## (101) surface of α-cristobalite SiO2 with 4.9 Q³ silanols/nm², band of the scissor of NH2 bonded to Mo (one mode per cell) at the reacting site after the step O-MoOCl3* + NH3 → O-MoOCl2(NH2)* + HCl (earlier: MoOCl4 binds at O-H and loses Cl as HCl), cell covering 1.6 square nanometres
GGA-PBEsol results
remark: not checked against measurements; the product may have lower forms
infrared intensity (per cell, field normal to the surface): 0.3 km/mol